Simulation summary

We ran DFT-PBEsol on Au6Rh2Ti [Immm] and found that its DOS within ~0.4 eV of EF is 0.552 states/eV per atom.
We ran DFT (LDA) on In on the Al site in C11b AlCr2 (1 in 9) (remark: doubtful: the average over energy may be far from the value at the Fermi level itself, and can even change the other way) and found that its DOS within ~0.4 eV of EF is 0.806 states/eV per atom.
We ran r2SCAN+SOC on neutral interstitial Zn in ZnZr4N3 [P6_3/mmc] (48-atom cell) and found that its DOS within ~0.4 eV of EF is 0.304 states/eV per atom.
We ran BEEF-vdW on Ga5N2Sb3 [Cm] and found that its DOS within ~0.4 eV of EF is 0.155 states/eV per atom.
We ran mBEEF on Pd on the Pt site in Al3AuPt2Zr3 [P31m] (1 in 6) and found that its DOS within ~0.4 eV of EF is 0.508 states/eV per atom.
When Sr on the Nb site in Nb2C [P-3m1] (1 in 18) is calculated with DFT (LDA), the DOS within ~0.4 eV of EF is 0.602 states/eV per atom.
We ran DFT-r2SCAN on Au substituting for Pd (site 1 of 4) in CoPdNi [P3m1] (8.33% Au) and found that its DOS within ~0.4 eV of EF is 1.005 states/eV per atom, its spin polarisation of the electronic states near the Fermi level is -66.04 %, its total magnetization of the cell is 35.19 μ_B and its maximum site-projected spin moment is 2.076 μ_B.
When Cl on the Se site in famatinite-type Cu3AsSe4 (1 in 16) is calculated with BEEF-vdW, the DOS within ~0.4 eV of EF is 0.413 states/eV per atom.
We ran DFT-r2SCAN on Al substituting for Ge in IrNiGe2Si2 [R-3m] (1 in 8) and found that its DOS within ~0.4 eV of EF is 0.269 states/eV per atom.
We ran DFT-r2SCAN on a neutral Fe vacancy defect in ε-Fe3C (24-atom cell) and found that its DOS within ~0.4 eV of EF is 0.589 states/eV per atom, its spin polarisation of the electronic states near the Fermi level is -47.58 %, its total magnetization of the cell is 40.31 μ_B and its maximum site-projected spin moment is 2.510 μ_B.
We ran DFT (LDA) on Zn on the Al site in AlPd [P2_13] (1 in 16) and found that its DOS within ~0.4 eV of EF is 0.303 states/eV per atom.
When Cl on the C site in In2Ni6C [P4/mmm] (1 in 4) is calculated with HSE12, the DOS within ~0.4 eV of EF is 0.381 states/eV per atom.
When a neutral Al-on-Ni antisite in Al2Ni3Ca [P6/mmm] (36-atom cell) is calculated with DFT-PBEsol, the DOS within ~0.4 eV of EF is 0.483 states/eV per atom.
We ran rVV10 on a neutral S-on-Se antisite (site 8 of 9) in Sn3Ti2SSe9 [P1] (30-atom cell) and found that its DOS within ~0.4 eV of EF is 0.390 states/eV per atom.
When TiPt2Al [P4/mmm] is calculated with r2SCAN+SOC, the DOS within ~0.4 eV of EF is 0.688 states/eV per atom.
When P on the Se site (next to 3 Zr) in PtZrSe2Te2 [P3m1] (1 in 8) is calculated with r2SCAN+D3(BJ), the DOS within ~0.4 eV of EF is 0.180 states/eV per atom.
We ran DFT-HSE06 on Sn3InAg4Au2 [Amm2] and found that its DOS within ~0.4 eV of EF is 0.323 states/eV per atom.
We ran DFT (LDA) on As substituting for Si (site 3 of 3) in Ge5Si3C6 [Cm] (1 in 9) and found that its DOS within ~0.4 eV of EF is 0.143 states/eV per atom.
When Pd on the Pt site (site 1 of 4) in Pt9ZrMg2 [P4/mmm] (1 in 18) is calculated with DFT-HSE06, the DOS within ~0.4 eV of EF is 0.544 states/eV per atom.
We ran DFT-PBEsol on a neutral Ni vacancy defect (site 2 of 4) in Ni9V2Ge [P4/mmm] (48-atom cell) and found that its DOS within ~0.4 eV of EF is 1.034 states/eV per atom, its spin polarisation of the electronic states near the Fermi level is 10.50 %, its total magnetization of the cell is 2.618 μ_B and its maximum site-projected spin moment is 0.228 μ_B.
We ran DFT-PBEsol on Li substituting for Zn in Ir3CuZn4 [I4/mmm] (25% Li) and found that its DOS within ~0.4 eV of EF is 0.576 states/eV per atom.
We ran r2SCAN+D3(BJ) on CaPd2In7 [I4/mmm] and found that its DOS within ~0.4 eV of EF is 0.338 states/eV per atom.
When GaLa3O [C2/m] is calculated with DFT-HSE06, the DOS within ~0.4 eV of EF is 0.652 states/eV per atom.
When ordered SnSSe0.75Te0.25 [Pm] is calculated with HSEsol, the DOS within ~0.4 eV of EF is 0.048 states/eV per atom.
When S on the P site in rocksalt InP [Fm-3m] (1 in 16) is calculated with DFT (LDA), the DOS within ~0.4 eV of EF is 0.505 states/eV per atom.
We ran DFT-r2SCAN on a neutral Si vacancy defect (site 1 of 2) in ordered Mg0.5Zn1.5RhSi [P3m1] (32-atom cell) and found that its DOS within ~0.4 eV of EF is 0.281 states/eV per atom.
When a neutral Cu vacancy defect in SnCuAg2 [P4/mmm] (32-atom cell) is calculated with optB88-vdW, the DOS within ~0.4 eV of EF is 0.307 states/eV per atom.
We ran MVS on Se on the S site (site 4 of 4) in Sc5S7 [C2/m] (1 in 21) and found that its DOS within ~0.4 eV of EF is 0.240 states/eV per atom.
When neutral C at an interstitial site in Al3Zn5La2 [P-4m2] (30-atom cell) is calculated with DFT-PBEsol, the DOS within ~0.4 eV of EF is 0.422 states/eV per atom.
When a neutral Ti vacancy defect in TiSi [Cmmm] (32-atom cell) is calculated with BEEF-vdW, the DOS within ~0.4 eV of EF is 0.653 states/eV per atom.
When Ti3Ag2 [I4/mmm] is calculated with DFT-HSE06, the DOS within ~0.4 eV of EF is 0.713 states/eV per atom.
When Sr on the Y site in Ag2YSi2 [I4/mmm] (1 in 5) is calculated with vdW-DF2, the DOS within ~0.4 eV of EF is 0.248 states/eV per atom.